Task: estimate the r²SCAN result for H migration by the interstitial mechanism in TiSi2 [Fddd] (at the highest saddle for diffusion in three dimensions, H next to 2 Si and 1 Ti).
Answer: vibrational energy ħω of H in the fixed host (lower of two modes across the path) 154 meV and vibrational energy ħω of H in the fixed host (higher of two modes across the path) 209 meV

Task: estimate the r²SCAN result for H_i in dipalladium silicide (Pd2Si) [P-62m, #189] (other low-energy H position, 3 Pd + 1 Si coordination, distance to nearest ideal Pd site 1.66 Å).
Answer: vibrational energy ħω of H in the fixed host (lowest of three modes) 37 meV, vibrational energy ħω of H in the fixed host (middle of three modes) 109 meV and vibrational energy ħω of H in the fixed host (highest of three modes) 121 meV